First-principles data

Calculations on Nb<sub>8</sub>NiPTe<sub>8</sub> (P2<sub>1</sub>2<sub>1</sub>2) with r²SCAN+rVV10 yield a magnetization M of 0.00 μB/atom. Calculations on TiYO<sub>3</sub> (P1) with r²SCAN+U yield a magnetization M of 0.00 μB/atom. Measurements on TiYO3 (phase not stated) find a saturation moment per atom of 0.168 μB (single crystal, 4.2 K). With DFT (r2SCAN), we obtain for RuFe<sub>2</sub>Ti<sub>3</sub> (P-3m1) a magnetization M of 0.00 μB/atom. With r²SCAN+rVV10, we obtain for ditellurium pentoxide (Te<sub>2</sub>O<sub>5</sub>) (C2/c) a magnetization M of 0.00 μB/atom. Calculations on Zn<sub>2</sub>Pt<sub>2</sub>Ir<sub>2</sub>WTi (P-4m2) with DFT (r2SCAN) (remark: the magnetic order is undecided) yield a magnetization M of 0.02 μB/atom. Calculations on NiCsO<sub>2</sub> (Pbca) with r²SCAN+U yield a magnetization M of 0.00 μB/atom. With r²SCAN+rVV10, we obtain for Ag<sub>4</sub>Ba<sub>4</sub>Li<sub>2</sub>K<sub>2</sub>Po<sub>3</sub>Te<sub>9</sub> (Imm2) a magnetization M of 0.00 μB/atom. With r²SCAN+rVV10, we obtain for Sn<sub>4</sub>SbTe<sub>7</sub> (P-3m1) a magnetization M of 0.00 μB/atom. With r²SCAN+rVV10, we obtain for Be<sub>9</sub>Sb<sub>2</sub>SiTe<sub>8</sub> (Pmm2) a magnetization M of 0.00 μB/atom. With DFT-PBEsol, we obtain for Nb<sub>6</sub>SnBaRb<sub>6</sub>O<sub>21</sub> (R3) a magnetization M of 0.00 μB/atom. With DFT (r2SCAN), we obtain for Sn<sub>2</sub>Cu<sub>4</sub>Sr (I4/mcm) a magnetization M of 0.00 μB/atom. With DFT (r2SCAN), we obtain for VSn<sub>3</sub>Zn<sub>5</sub>N<sub>9</sub> (P2<sub>1</sub>) a magnetization M of 0.00 μB/atom. With r²SCAN+rVV10, we obtain for KAgAu (Cmcm) a magnetization M of 0.00 μB/atom. Calculations on Pt<sub>2</sub>NiV (Pmmn) with DFT (r2SCAN) yield a magnetization M of 0.00 μB/atom. Calculations on SnCd<sub>3</sub>Hg<sub>3</sub>TlAs<sub>3</sub>Se<sub>12</sub> (R3) with r²SCAN+rVV10 yield a magnetization M of 0.00 μB/atom. Calculations on Cs2GeO3 (P63) with DFT (r2SCAN) yield a magnetization M of 0.00 μB/atom. With DFT (r2SCAN), we obtain for Hf2TiO6 (Pbcn) a magnetization M of 0.00 μB/atom. Calculations on Sr<sub>2</sub>Cs<sub>2</sub>SbAsO<sub>6</sub> (P2<sub>1</sub>) with DFT (r2SCAN) yield a magnetization M of 0.00 μB/atom. Calculations on AlIrCa (Pnma) with DFT (r2SCAN) yield a magnetization M of 0.00 μB/atom. With DFT (r2SCAN), we obtain for Ru<sub>2</sub>Ni<sub>2</sub>La<sub>2</sub>PbSrO<sub>12</sub> (R3) a magnetization M of 0.00 μB/atom. With r²SCAN+rVV10, we obtain for potassium osmate (K<sub>2</sub>OsO<sub>4</sub>) (Amm2) a magnetization M of 0.00 μB/atom. With DFT (r2SCAN), we obtain for magnesium acetylide (MgC<sub>2</sub>) (P4<sub>2</sub>/mnm) a magnetization M of 0.00 μB/atom. With hybrid DFT (HSE06), we obtain for Ti<sub>2</sub>Cu<sub>7</sub>NaSe<sub>8</sub> (F-43m) a magnetization M of 0.00 μB/atom. With r²SCAN+rVV10, we obtain for MgIn2Se4 (R-3m) a magnetization M of 0.00 μB/atom. With r²SCAN+rVV10, we obtain for B3AsSe2 (P63mc) a magnetization M of 0.00 μB/atom. With DFT-PBEsol, we obtain for LiPd2As (Fm-3m) a magnetization M of 0.00 μB/atom. Calculations on CdBe5Se6 (R3) with hybrid DFT (HSE06) yield a magnetization M of 0.00 μB/atom. Calculations on Al<sub>6</sub>ZnSi<sub>2</sub> (C2/m) with r²SCAN+rVV10 yield a magnetization M of 0.00 μB/atom. Calculations on HfSnO3 (R3m) with hybrid DFT (HSE06) yield a magnetization M of 0.00 μB/atom. With DFT-PBEsol, we obtain for PdHgAs (I4/mmm) a magnetization M of 0.00 μB/atom. Calculations on La2AlBr3 (P-3m1) with DFT (r2SCAN) (remark: the magnetic order is undecided) yield a magnetization M of 0.11 μB/atom. Calculations on Sc<sub>3</sub>AsSe<sub>2</sub> (Immm) with DFT (r2SCAN) yield a magnetization M of 0.00 μB/atom.